Simulation summary

bilayer of GaSe-type Ga2SeTe (Te-Ga-Ga-Se from the bottom) on GaSe-type Ga2SeTe (Se-Ga-Ga-Te from the bottom) in AbbA AbbA stacking, stacking sequence read from the bottom up, capital letters denote anions
functional: HSE06-D3(BJ) on r²SCAN+rVV10 geometries
remark: not checked against measurements; sensitive to the layer spacing, which this method didn't relax
energy relative to AbbA BccB stacking: 135.59 meV per unit cell